First-principles data

r2SCAN+rVV10 gives the reaction SiCl2(g) + H* → SiHCl2* (insertion in a surface bond) at a surface C atom on H-covered 4H-SiC(000-1) (0.98 nm² cell) a Si-C distance at the transition state (a bond that the reaction forms) of 2.25 Å, a Si-H distance at the transition state (a bond that the reaction forms) of 1.52 Å, a C-H distance at the transition state (a bond that the reaction breaks) of 1.49 Å and a lower bound on the transition state's imaginary frequency of 1313 cm-1. r2SCAN+rVV10 predicts that the reaction SiMe3* → SiMe2* + Me* (further dissociation; following SiMe3(NMe2) → SiMe3* + NMe2*; the grafted Si is bonded to three W of the surface) on bare W(110) (1.13 nm² cell) has a Si-C distance at the transition state (a bond that the reaction breaks) of 2.35 Å and a lower bound on the transition state's imaginary frequency of 219 cm-1. r2SCAN+rVV10 gives the etch step (*Si)(*SiH)2SiH + CF2(g) → (*Si)(*SiH)SiH-CF2-*SiH (CF2 inserting into the Si-Si chain bond) on H/Si(110) at a coverage of one H on every top-layer Si atom (periodic slab with a lateral area of 1.25 nm²) a Si-C distance at the transition state (a bond that the reaction forms, shorter of two) of 1.91 Å, a Si-C distance at the transition state (a bond that the reaction forms, longer of two) of 2.52 Å and a Si-Si distance at the transition state (a bond that the reaction breaks) of 2.62 Å. r2SCAN+rVV10 predicts that the reaction C5H13O2Si* → C3H7* + C2H6O2Si* at a full inhibitor layer of trimethoxy(propyl)silane (bound by Si(nPr)(OMe)3 → SiC5H13O2* + CH2O* + ½ H2; 2.0 per nm²) on bare Mo(110) (1.54 nm² cell) has a Si-C distance at the transition state (a bond that the reaction breaks) of 2.31 Å, a lower bound on the transition state's imaginary frequency of 261 cm-1 and a zero-point correction to the activation barrier of -0.07 eV. r2SCAN+rVV10 predicts that the reaction SiMe3(NHSiMe3) → Si2C5H16N* + CH3* (SiMe3(NHSiMe3) = hexamethyldisilazane) on Ru(0001) (clean surface) (lateral cell area: 1.01 nm²) has a Si-C distance at the transition state (a bond that the reaction breaks) of 1.98 Å and a lower bound on the transition state's imaginary frequency of 174 cm-1.